Task: estimate the DFT (PBEsol) result for the (100) surface plane of tetragonal Dy1 Fe4 Si2 (P42/mnm, #136) (slab thickness = 3.5 Å).
Answer: work function Φ 4.44 eV

Q: What does r2SCAN meta-GGA give for the (101) surface of NbRh (P4/mmm) (9.1 Å film)?
A: The average distance from each atom to its closest neighbor is 2.682 Å, the height difference between the highest and lowest nuclei in the film is 6.720 Å and the shortest nearest-neighbor distance is 2.673 Å.

Task: estimate the rev-vdW-DF2 result for monoclinic Mo4 S5 Se5 W1 (Cm, #8).
Answer: hole effective mass (harmonic mean over directions) 0.871 m₀

Task: estimate the DFT (PBEsol) result for a neutral Al-on-Sb antisite defect (next to 2 Ga and 2 In) in tetragonal Al1 Ga2 In1 Sb4 (P-4m2, #115) (pure-element reservoirs, 32-atom supercell).
Answer: E_f 1.43 eV

Task: estimate the r2SCAN meta-GGA result for the (110) surface plane of tetragonal As2 Ga1 In1 (I-42d, #122) (slab thickness = 6.2 Å).
Answer: ionisation energy 5.22 eV

Q: What does DFT (PBEsol) give for the (11-20) surface of SrZnGa (P63/mmc) (6.8 Å film) (remark: doubtful)?
A: The DOS near E_F (about ±0.2 eV) is 0.916 states/eV per atom.

Task: estimate the WC result for orthorhombic O1 Ti6 (Cmmm, #65).
Answer: DOS near E_F (about ±0.2 eV) 0.792 states/eV per atom

Q: What does HSE06 hybrid DFT give for orthorhombic Co1 Ni1 Ti4 (Cmmm, #65) (remark: doubtful: a missing or small moment may come from starting with too little spin, or none)?
A: The average volume per atom is 14.2 Å³ per atom.

Task: estimate the DFT (PBEsol) result for monoclinic Ga3 In2 P5 (C2, #5).
Answer: calculated maximum gap around the Fermi energy 1.216 eV and calculated gap between the highest occupied and lowest unoccupied levels 1.216 eV
When Ga0.6In0.4P (alloy, F-43m) is measured, the optical gap is 1.85 eV (approximate, 3.5-4 nm film made by ion implantation on GaP(111), optical absorption).

Q: What does rVV10 give for monoclinic manganese tetrachloride (P2/c, #13)?
A: The calculated maximum gap around the Fermi energy is 0.931 eV and the calculated gap between the highest occupied and lowest unoccupied levels is 0.931 eV.

Task: estimate the r²SCAN+rVV10 result for a nanosheet of monoclinic Hf1 Se3 Sn1 (P21/m, #11) (layer number N = 1).
Answer: calculated band gap E_g 0.41 eV

Task: estimate the HSE03 result for a nanosheet of rhombohedral Ag2 Br6 Tc1 (R-3, #148) (layer number N = 1).
Answer: calculated band gap E_g 0.00 eV